[r2SCAN] an extra Cu atom in amorphous As2Se3, charge 0, mean over cells' lowest sites (remark: not checked against measurements; a learned potential made the glass; the guest binds to a flaw of the glass in some cells): heat of solution relative to bulk Cu = 0.08 eV, solution energy relative to an isolated Cu atom = -3.82 eV
[HSE06 on r2SCAN geometries] excess Cu atom in BPSG with B:P:Si = 3:2:14, charge state q = -1, electron chemical potential at midgap, average over the cells' most stable sites (remark: not checked against measurements; the glass is a bond-switching model): solution energy relative to an isolated Cu atom = 0.09 eV
[r2SCAN] an extra Y atom in hydrogenated amorphous silicon nitride (SiN:H) with 20% H, charge +2, Fermi level at mid-gap, mean over cells' lowest sites (remark: not checked against measurements; the glass is a bond-switching model; charge or spin leaves the guest in some cells): heat of solution relative to bulk Y = -0.16 eV, solution energy relative to an isolated Y atom = -4.27 eV
[r2SCAN] hexagonal TiB2 (titanium diboride) (space group P6/mmm, no. 191), point defect Co_Ti (remark: not checked against measurements; may not be converged with the cell's size): solution energy of Co relative to bulk Co and bulk Ti = 4.38 eV
[PBE0-D3(BJ) on r2SCAN+rVV10 geometries] hydrogenated amorphous silicon nitride (a-SiN:H, 20 at.% H, Si44N62H26 supercell), one CO molecule, lowest-energy interstitial site of one cell, centre 2.99 Å from the nearest pristine host atom, shortest contact with the host C···H 2.55 Å (remark: not checked against measurements; the glass is a bond-switching model; for the intact gas, which may also react with the glass): solution energy (relative to the free gas, negative if bound) = -0.49 eV
[RPBE on r2SCAN geometries] cubic Ir (iridium) (space group Fm-3m, no. 225), point defect Si_Ir (remark: not checked against measurements): heat of solution of Si from bulk silicon = -0.46 eV
[HSE06 on r2SCAN geometries] Bi dissolved interstitially in a-SiCN:H with 39% H, charge state q = +3, electron chemical potential at midgap, average over the cells' most stable sites (remark: not checked against measurements; the glass is a bond-switching model; the glass settled further in some cells): solution energy relative to an isolated Bi atom = 4.33 eV
[r2SCAN on r2SCAN+rVV10 geometries] densified vitreous SiO2, one NO molecule, lowest-energy interstitial site of one cell, centre 2.96 Å from the nearest pristine host atom, shortest contact with the host N···O 2.88 Å (remark: not checked against measurements; the glass is a bond-switching model; the search can miss sites where the gas takes an electron or reacts): solution energy (relative to the free gas, negative if bound) = -0.10 eV
[r2SCAN+rVV10 on rescaled r2SCAN geometries] IrSi (space group Pnma), interstitial C, most stable site, C next to 3 Ir and 2 Si, C taken from CH4 with release of H2 (remark: not checked against measurements): dissolution energy neglecting zero-point vibrations = 3.79 eV, solution energy E_sol with r²SCAN ZPE = 3.23 eV
[DD-PBE0 on r2SCAN geometries] an extra Ni atom in amorphous Si3N4, charge +1, Fermi level at mid-gap, mean over cells' lowest sites (remark: not checked against measurements; a learned potential made the glass; the guest binds to a flaw of the glass in some cells): solution energy relative to an isolated Ni atom = -2.83 eV
[PBE0-D3(BJ) on r2SCAN+rVV10 geometries] amorphous Si4O5N2, one H2O molecule, at one cell's lowest site, centred 2.82 Å from the nearest atom of the undisturbed glass, closest contact H to O 2.04 Å (remark: not checked against measurements; a learned potential made the glass; for the intact gas, which may also react with the glass): solution energy (relative to the free gas, negative if bound) = -0.52 eV
[PBEsol on r2SCAN geometries] extra Sb atom in organosilicate glass (SiCOH) with CH2 as a quarter of its bridges, charge state q = +1, electron chemical potential at midgap, average over the cells' most stable sites (remark: not checked against measurements; the glass is a bond-switching model): heat of solution relative to bulk Sb = 3.01 eV, solution energy relative to an isolated Sb atom = -0.09 eV
[r2SCAN+rVV10] SiOCN glass (H atomic fraction 11%, model stoichiometry Si40O40N18C10H14), one Ne atom, lowest-energy interstitial site of one cell, centre 2.88 Å from the nearest pristine host atom, shortest contact with the host Ne···H 2.87 Å (remark: not checked against measurements; the glass is a bond-switching model): solution energy (relative to the free gas, negative if bound) = -0.15 eV, zero-point energy correction to the solution energy = 0.01 eV
[optB86b-vdW on r2SCAN geometries] Ta2AlC (space group P63/mmc), Cu on C's site (remark: not checked against measurements): solution energy of Cu relative to bulk Cu and diamond = 5.00 eV
[r2SCAN] Cu_i in amorphous Ru80P20, initially placed in the largest voids and relaxed, averaged over sites (remark: not checked against measurements; a learned potential made the glass): heat of solution relative to bulk Cu = 0.84 eV
[r2SCAN] ZrB2 (space group P6/mmm), Ni on Zr's site, rich limits set by the pure elements or spontaneous vacancies, ignoring other compounds (remark: not checked against measurements; may not be converged with the cell's size): dissolution energy of Ni from bulk Ni (Zr-rich) = 4.60 eV, dissolution energy of Ni from bulk Ni (B-rich) = 1.40 eV